Simulation summary

With DFT-r2SCAN, we obtain for Ca4ZnCuO6 in C2/m a net spin moment of 0.08 μ_B/atom.
With vdW-DF-cx, we obtain for Y$_{2}$Co$_{2}$RhSn in C2/m, #12 a net spin moment of 0.08 μ_B/atom.